Simulation summary

DFT-PBE predicts that the point defect Ta<sub>Hf</sub> in hafnium platinum silicide HfPtSi (Pnma) (1 in every 8 substituted) has an a-axis lattice constant of 6.572 Å, a b-axis lattice constant of 3.902 Å, a c-axis lattice parameter of 7.557 Å, an avg. dopant–NN distance (15 neighbors) of 3.029 Å and a relative change in volume per atom of -0.817 %.

DFT-PBE gives BaMgSe2 (R-3m) an a-axis lattice constant of 4.313 Å and a c-axis lattice parameter of 21.15 Å.

PBE+D3(BJ) gives the tantalum molybdenum sulfide TaMoS<sub>4</sub> (Cm) an a-axis lattice constant of 11.91 Å, a b-axis lattice constant of 3.234 Å, a c-axis lattice parameter of 5.611 Å, a mass per unit volume of 6.306 g/cm³, an avg. NN distance r<sub>NN</sub> of 2.421 Å and an angle between the a and c axes of the conventional cell of 99.07 °.

DFT-r2SCAN gives the point defect P<sub>Sn</sub> in ordered Sn<sub>0.25</sub>Ge<sub>0.75</sub> (P3m1) (dopant: P, 11.1%) an a-axis lattice constant of 4.140 Å, a c-axis lattice parameter of 6.841 Å, an avg. dopant–NN distance (4 neighbors) of 2.426 Å and a relative change in volume per atom of -1.621 %.